Computed values

Crystal & System & Theory & Remark & Core-level Co 2p3/2 binding energy (from the Fermi level, calibrated to one measured line) [eV] \\
\hline
clean Co(0001) & surface Co atom (bonded to 9 Co, and to C and O of the adsorbate; level with the adsorbate-free surface's top heavy atom; one of 3 alike) beside intact adsorbed Mo(CO)6, θ = 1.19 nm⁻² & RPBE ΔSCF on r²SCAN+rVV10 geometries & its lab check passed, but had no case like this; its calibration, in a metal, may not carry over; at best metastable, as a reacted form is lower; about the mean of a spin-split line & 778.21 \\
bare CoSi2(111), ending in a Si-Co-Si trilayer & surface Co atom (bonded to 7 Si, and to Si of the adsorbate; 0.4 Å below the adsorbate-free surface's top heavy atom) beside reacted SiMe2Cl2 (split into C2H6ClSi (on Co) and Cl (on Co and Si)), coverage 0.91 per nm² & r²SCAN ΔSCF on r²SCAN+rVV10 geometries & its lab check passed, but had no case like this; its calibration, in a metal, may not carry over; other products may be lower & 778.58 \\